{"compound": "MgZn3S3Se", "space_group": "R3m, No. 160", "system": "+0.5% uniaxial strain along [1-100]", "method": "mBJ", "theoretical band gap [eV]": 3.1}
{"compound": "cubic perovskite PbSnO3", "space_group": "Pm-3m, No. 221", "method": "revPBE", "remark": "doubtful", "hole mass (harmonic mean over directions) [m_e]": 1.536}